First-principles data

At the MACE-MPA-0 (machine-learned potential) level, ZrNbSn in I4/mmm (+1% biaxial strain in the (110) plane) shows a mean atomic volume of 21.7 Å3/atom.
At the rVV10 level, Mo2SSe2Te in No. 156 shows a mean atomic volume of 21.8 Å3/atom.